Simulation summary

Task: estimate the RPBE//r²SCAN+rVV10 result for a neutral S atom on P's site in H-covered GaP(001)-2×2 (one H on each dimer, 1.18 nm² cell) (remark: r2SCAN+rVV10 missed its lab check).
Answer: segregation energy from the ninth atomic layer to the seventh atomic layer (negative if favourable) -0.06 eV